When Zr10CrW (P-1, No. 2) (-1.6% biaxial strain in the (001) plane) is calculated with HSE06, the density of states within about 0.4 eV of the Fermi level is 0.977 states/eV per atom.